Calculated properties

r2SCAN+D3(BJ) gives HfS₄Se₂Sn₂ (Cm) ((001) in-plane biaxial strain of +1.2%) a calculated min. direct gap of 1.127 eV.

CHGNet 0.3.0 (machine-learned potential) gives FeB-type SiTi (Pnma) (shear strain of +1.12% between the [100] and [010] directions) (remark: without LO-TO splitting) a top zone-centre optical mode of 362 cm⁻¹.